DFT results

crystal; symmetry; case; method; remark; result
diamond cubic Si; -; Ni on a lattice site (Ni_Si), charge -2, spin 1, about C3v symmetry, nucleus: Ni with 4 Si at 2.25 to 2.26 Å, part of the defect and with the most spin; r²SCAN on HSE06 geometries; not checked against measurements; ⁶¹Ni quadrupole coupling constant -33.7 MHz
Co at the grain boundary of a Σ7 (321)[1̄11] symmetric tilt bicrystal of bcc W; -; substituting for W, 2.66 solute atoms per nm²; LDA; the functionals differ on the solute's moment; Co solute magnetic moment 0.00 Bohr magnetons
Ga₃LaPd₂; P6/mmm; r2SCAN structure; r²SCAN + spin-orbit coupling + Boltzmann transport with a constant mean free path; not checked against measurements; "transverse orbital magnetoresistance ratio averaged over three axes for field times mean free path of 100 T nm 3.3 %; transverse orbital magnetoresistance ratio averaged over three axes for field times mean free path of 1000 T nm 61 %; orbital Δρ∥/ρ0 averaged over three axes at Bℓ = 100 T·nm 1.3 %; orbital Δρ∥/ρ0 averaged over three axes at Bℓ = 1000 T·nm 18 %"
interstitial H in amorphous In-Ga-Zn oxide (In:Ga:Zn = 2:3:1); -; 174-atom sample no. 5, Fermi level at the conduction band minimum, against ½H2; HISS; "a learned potential made the glass; not checked against measurements"; "min. E_f over sites (charge state +1) -0.67 eV; formation energy E_f at the most favorable site for charge -1, with the -1 state restricted to the hydride 0.21 eV"
surface reaction Si₃H₈* + Cl* → SiH₃SiH₂SiH₂* + HCl* on the Si-terminated (112) surface of tetragonal MoSi₂; -; -; harmonic transition-state theory on rev-vdW-DF2; this method missed its lab check on barriers; "log₁₀(k1/s⁻¹), forward step, per site with θ = 1 for each adsorbed reactant, T = 200 °C -1.8; log₁₀(k1/s⁻¹), forward step, per site with θ = 1 for each adsorbed reactant, T = 300 °C 0.7; log₁₀(k1/s⁻¹), forward step, per site with θ = 1 for each adsorbed reactant, T = 400 °C 2.4; common logarithm of the rate constant of the back reaction in s⁻¹ per site, at 300 °C and unit coverages 5.4"
TiN(111), with a full layer of O in the places of the next N, and H on one O in three; -; inhibitor layer of bis(dimethylamino)dimethylsilane (bound by SiMe2(NMe2)2 + H* → SiC4H12N* + C2H7N), 1.62 nm² cell, 0.6 molecules per nm²; r²SCAN+rVV10; "sensitive to the site; some protons have moved; this layer may not form"; electronic work function (eWF) 3.16 eV
quartz (O₂Si); P3₂21; Ag interstitial (Agᵢ), charge +1; r²SCAN; such values missed their lab check; initial-state O 1s core-level shift ΔEB with respect to the perfect crystal for the atom at 3.5 Å from the defect centre 0.81 eV
additional Bi atom in organosilicate glass (SiCOH) with a 25% fraction of CH₂ bridging groups; -; charge +3, Fermi level at mid-gap, mean over cells' lowest sites; DD-PBE0 on r²SCAN geometries; "not checked against measurements; the glass is a bond-switching model"; dissolution energy with respect to a free Bi atom 6.00 eV